Calculated properties

With r²SCAN+rVV10, we obtain for (Ni_WV_S) pair in suspended monolayer 2H-WS2 (remark: a lower bound, as the guest's own compounds aren't counted; not checked against measurements) a formation energy when neutral (W-rich, with Ni from fcc Ni) of 4.46 eV and a formation energy when neutral (S-rich, with Ni from fcc Ni) of 3.19 eV. With rev-vdW-DF2, we obtain for Si_B next to an adsorbed H atom in freestanding single-layer h-BN (remark: depends on the cell's size; not checked against measurements) a formation energy when neutral (from diamond-structure Si, H2 gas and α-B) of 1.30 eV. With r²SCAN+rVV10, we obtain for (Co_MoV_Se) pair in suspended monolayer 2H-MoSe2 (remark: not checked against measurements) a formation energy when neutral (from hcp Co, bcc Mo and solid Se) of 4.73 eV. With rev-vdW-DF2, we obtain for paired Fe_W and O_Se substitutionals at adjacent sites in free-standing monolayer 2H-WSe2 (remark: a lower bound, as the guest's own compounds aren't counted; not checked against measurements) a formation energy when neutral (W-rich, with Fe from bcc Fe and O from O2 gas) of -0.23 eV and a formation energy when neutral (Se-rich, with Fe from bcc Fe and O from O2 gas) of -0.97 eV. With HSE, we obtain for paired Nb_Mo and P_S substitutionals at adjacent sites in free-standing monolayer 2H-MoS2 (remark: not checked against measurements) a formation energy when neutral (from bcc Nb, black P, bcc Mo and α-S) of 1.79 eV.